DFT results

* Al₂CaSi₂ (P-3m1): DFT (r2SCAN) colour parameter L* 74, CIELAB a* 0.00, colour coordinate b* -6, CIE 1976 a,b chroma 6
* Na₈Sb₂Se (Immm): r2SCAN+rVV10 ΔE(VB1–VB2) 0.16 eV